DFT results

When an In atom (neighbours O at 2.10, 2.13, 2.15, 2.23, 2.26 and 2.40 Å; nearest metal Zn at 3.07 Å; 4.02 Å from the defect) at an O vacancy holding one H (charge 0; as H on metal; the missing O was bonded to 1 In, 1 Ga and 1 Zn; nearest metals Ga at 1.6 Å, In at 1.8 Å, Ga at 2.6 Å, Ga at 3.5 Å and Ga at 3.6 Å) in InGaZnO4 in the amorphous state is calculated with r2SCAN (remark: not checked against measurements; a learned potential made the glass; the structure isn't a minimum in HSE06; this method's Ga and In couplings were 30 to 70% too small in two measured radicals; the isotropic part lacks core polarization; this form is never the stable one in HSE06), the ¹¹⁵In hyperfine tensor average (Axx + Ayy + Azz)/3 is 70.1 MHz, the ¹¹⁵In HFCC (smallest-magnitude principal component) is 68.1 MHz, the middle eigenvalue of the In-115 hyperfine matrix (ordered by magnitude) is 68.1 MHz and the largest-magnitude principal value of the ¹¹⁵In hyperfine tensor is 74.2 MHz.

When a Hf–F defect pair (Hf_Si–F_i) in alpha-quartz SiO2 (charge -1) is calculated with r2SCAN (remark: such values missed their lab check), the initial-state shift in O 1s core-electron binding energy (ΔCEBE) from its perfect-crystal value, for a single atom 3.7 Å from the defect center is -0.82 eV, the initial-state shift in Si 2p core-electron binding energy (ΔCEBE) from its perfect-crystal value, for a single atom 3.9 Å from the defect center is -0.96 eV and the initial-state shift in Si 2p core-electron binding energy (ΔCEBE) from its perfect-crystal value, for a single atom 4.2 Å from the defect center is -1.24 eV.